Simulation summary

## HfPt3S2Se6 [Cm], neutral Se-on-S antisite defect (next to 1 Hf and 2 Pt), 24-atom supercell, elemental reference states
HSE06+D3(BJ) results
remark: doubtful: it includes the strain energy of another functional's geometry
formation energy: 0.17 eV